Simulation summary

Task: estimate the DFT-PBEsol result for Ti$_{2}$ZrN$_{3}$ (space group P$\bar{3}$m1, No. 164).
Answer: volume per atom 10.1 Å³/atom

Task: estimate the DFT-PBE result for a (001) thin film of ScSb (roughly 12 angstroms thick).
Answer: electron work function 4.28 eV